When Ag2SnBi (#156) is calculated with SevenNet-l3i5 (machine-learned potential), the volume per atom is 25 Å^3/atom.
We ran PBEsol on Cu3POSe3 (#8) and found that its volume per atom is 18 Å^3/atom.
When PtGeO2 (P4/nmm) is calculated with rev-vdW-DF2, the volume per atom is 13 Å^3/atom.
When ZrV2C (#63) (-2.4% (010) biaxial strain) is calculated with r2SCAN, the volume per atom is 12 Å^3/atom.
When RuCo3Si8 (#65) is calculated with PET-OMat-S (machine-learned potential), the volume per atom is 14 Å^3/atom.
We ran PBEsol on Na6AsPS8 (#6) (ε_[001] = -2%, uniaxial) and found that its volume per atom is 26 Å^3/atom.
When C16H16N2S4 (#2) (2 GPa) is calculated with r²SCAN+D3(BJ), the volume per atom is 9 Å^3/atom.
We ran PBEsol on Sc4AgGa2In (#166) (8 GPa) and found that its volume per atom is 18 Å^3/atom.
We ran PBEsol on Cr3Co (#223) (ε_[001] = +1.6%, uniaxial) and found that its volume per atom is 11 Å^3/atom.
We ran PET-OMat-S (machine-learned potential) on Zr2SeS (#40) and found that its volume per atom is 19 Å^3/atom.
We ran r²SCAN+D3(BJ) on IrSi4O10 (#130) and found that its volume per atom is 14 Å^3/atom.
When Pd6Mn5Fe (#12) is calculated with PBEsol (remark: not the ground state), the volume per atom is 14 Å^3/atom.
We ran PET-OMat-S (machine-learned potential) on Ni2GaS3 (Cm) (Imm2 order) and found that its volume per atom is 17 Å^3/atom.
When Sc3RuGa2Zn3 (P-62m) is calculated with HSE06, the volume per atom is 18 Å^3/atom.
We ran MACE-MPA-0 (machine-learned potential) on CoPt2 (I4/mmm) (+2% biaxial strain in the (001) plane) and found that its volume per atom is 15 Å^3/atom.
When In2TiS3 (#11) is calculated with r²SCAN+rVV10, the volume per atom is 22 Å^3/atom.